Simulation summary

bare Al(111), surface Al atom (bonded to 9 Al, and to Sn of the adsorbate; 0.1 Å above the adsorbate-free surface's top heavy atom) beside intact adsorbed Sn(NMe2)4, coverage 0.91 per nm² by r²SCAN+rVV10 (remark: partly dissociated, with a bond stretched by over 18%; at best metastable, as a reacted form is lower) => shortest Al-Al bond distance 2.81 Å, d<sub>max</sub>(Al–Al) 2.93 Å, interatomic distance of the Al-Sn bond (substrate to adsorbate) 2.99 Å